Computed values

Cu3AsS3Se (space group Cm); r²SCAN+D3(BJ)-ATM; density of states within about 0.4 eV of the Fermi level: 0.212 states/eV per atom